First-principles data

- CO adsorbed on bare tetragonal W2N(001), of the β-Mo2N type, coverage 0.68 per nm², intact: RPBE (remark: the surface is metastable, as it has a lower form) shortest bond from adsorbate C to surface W 2.03 Å